DFT results

| formula | space group | functional | vibrational free energy F_vib at T = 50 K [meV atom⁻¹] | vibrational free energy F_vib at T = 100 K [meV atom⁻¹] | vibrational free energy F_vib at T = 200 K [meV atom⁻¹] | vibrational free energy F_vib at T = 298 K [meV atom⁻¹] | vibrational free energy F_vib at T = 600 K [meV atom⁻¹] | vibrational free energy F_vib at T = 1000 K [meV atom⁻¹] |
|---|---|---|---|---|---|---|---|---|
| BaO (barium oxide) | P6₃/mmc | r²SCAN+rVV10 | 32 | 28 | 7 | -23 | -160 | -401 |
| AuIn₅Te₈ | C2 | r²SCAN+rVV10 | 17 | 8 | -24 | -67 | -245 | -541 |